r2SCAN shifted to the HSE06 gap predicts that CuPd₂F₆ (P4₂/mnm) has a lowest photon energy with direct absorption coefficient α_dir ≥ 1 μm⁻¹ of 3.75 eV, a calculated E_onset − E_g of 0.64 eV, a lowest photon energy with direct absorption coefficient α_dir ≥ 10 μm⁻¹ of 4.04 eV, a direct optical absorption coefficient α at λ = 589 nm of 0.00 per μm and an ideal solar cell efficiency for a 0.5 μm thick absorber with direct absorption only of 0.9 %.
r2SCAN shifted to the HSE06 gap predicts that CsZnGaF6 (Imma) has a lowest photon energy with direct absorption coefficient α_dir ≥ 1 μm⁻¹ of 7.98 eV, a calculated E_onset − E_g of 1.48 eV, a lowest photon energy with direct absorption coefficient α_dir ≥ 10 μm⁻¹ of 8.71 eV, a direct optical absorption coefficient α at λ = 589 nm of 0.00 per μm and an ideal solar cell efficiency for a 0.5 μm thick absorber with direct absorption only of 0.0 %.
r2SCAN+rVV10 shifted to the HSE06 gap gives LiAg2YBr6 (R-3) a lowest photon energy with direct absorption coefficient α_dir ≥ 1 μm⁻¹ of 4.56 eV, a calculated E_onset − E_g of 0.33 eV, a lowest photon energy with direct absorption coefficient α_dir ≥ 10 μm⁻¹ of 4.79 eV, a direct optical absorption coefficient α at λ = 589 nm of 0.00 per μm and an ideal solar cell efficiency for a 0.5 μm thick absorber with direct absorption only of 0.0 %.
r2SCAN shifted to the HSE06 gap gives Tl₄UO₂(CO₃)₃ (C2/c) a lowest photon energy with direct absorption coefficient α_dir ≥ 1 μm⁻¹ of 3.83 eV, a calculated E_onset − E_g of 0.36 eV, a lowest photon energy with direct absorption coefficient α_dir ≥ 10 μm⁻¹ of 4.77 eV, a direct optical absorption coefficient α at λ = 589 nm of 0.00 per μm and an ideal solar cell efficiency for a 0.5 μm thick absorber with direct absorption only of 0.5 %.
r2SCAN shifted to the HSE06 gap predicts that HgSnGeO₅ (C2/c) has a lowest photon energy with direct absorption coefficient α_dir ≥ 1 μm⁻¹ of 3.16 eV, a calculated E_onset − E_g of 0.42 eV, a lowest photon energy with direct absorption coefficient α_dir ≥ 10 μm⁻¹ of 4.30 eV, a direct optical absorption coefficient α at λ = 589 nm of 0.00 per μm and an ideal solar cell efficiency for a 0.5 μm thick absorber with direct absorption only of 3.2 %.
r2SCAN+U shifted to the HSE06 gap gives Ca6Co3ScO12 (C2) a lowest photon energy with direct absorption coefficient α_dir ≥ 1 μm⁻¹ of 2.77 eV, a calculated E_onset − E_g of 0.02 eV, a lowest photon energy with direct absorption coefficient α_dir ≥ 10 μm⁻¹ of 3.60 eV, a direct optical absorption coefficient α at λ = 589 nm of 0.00 per μm and an ideal solar cell efficiency for a 0.5 μm thick absorber with direct absorption only of 7.4 %.
r2SCAN shifted to the HSE06 gap gives K₃VMo₃O₁₃·2H₂O (C2/m) a lowest photon energy with direct absorption coefficient α_dir ≥ 1 μm⁻¹ of 4.50 eV, a calculated E_onset − E_g of 0.04 eV, a lowest photon energy with direct absorption coefficient α_dir ≥ 10 μm⁻¹ of 4.65 eV, a direct optical absorption coefficient α at λ = 589 nm of 0.00 per μm and an ideal solar cell efficiency for a 0.5 μm thick absorber with direct absorption only of 0.0 %.
r2SCAN shifted to the HSE06 gap gives KAgH2 (I-42d) a lowest photon energy with direct absorption coefficient α_dir ≥ 1 μm⁻¹ of 3.91 eV, a calculated E_onset − E_g of 0.72 eV, a lowest photon energy with direct absorption coefficient α_dir ≥ 10 μm⁻¹ of 4.13 eV, a direct optical absorption coefficient α at λ = 589 nm of 0.00 per μm and an ideal solar cell efficiency for a 0.5 μm thick absorber with direct absorption only of 0.1 %.